First-principles data

[GGA-PBEsol] ScInN2 [C2/m], -1.2% uniaxial deformation along [001]: strain energy per atom = 1.598 meV/atom, longitudinal stress in uniaxial tension (+) or compression (−) = -3.434 GPa
[r²SCAN] B1 AlN, under biaxial strain of -1% in the (110) plane: strain energy per atom = 4.009 meV/atom, mean in-plane normal stress in the tension-positive convention = -7.580 GPa
[EAM (force field)] Au3Cu [I4/mmm], under biaxial strain of +2.4% in the (100) plane: strain energy per atom = 2.195 meV/atom, mean in-plane normal stress in the tension-positive convention = 0.929 GPa
[r2SCAN+D4] NaH3N3C3O3Cl [R3m], -0.75% biaxial strain in the (0001) plane: strain energy per atom = 0.313 meV/atom, mean in-plane normal stress in the tension-positive convention = -0.512 GPa
[PET-OMAD-S (machine-learned potential)] TaCr2 [Fd-3m], -2% uniaxial deformation along [111]: strain energy per atom = 1.827 meV/atom, longitudinal stress in uniaxial tension (+) or compression (−) = -2.243 GPa
[optB86b-vdW] VMnAl2 [F-43m], -2% uniaxial deformation along [110]: strain energy per atom = 2.594 meV/atom, longitudinal stress in uniaxial tension (+) or compression (−) = -3.178 GPa
[r²SCAN] Ba2Cu2STeSe [Cm], under biaxial strain of -1% in the (001) plane: strain energy per atom = 1.193 meV/atom, mean in-plane normal stress in the tension-positive convention = -0.746 GPa
[r²SCAN] PtS [P42/m], under biaxial strain of +1.5% in the (001) plane: strain energy per atom = 6.030 meV/atom, mean in-plane normal stress in the tension-positive convention = 3.683 GPa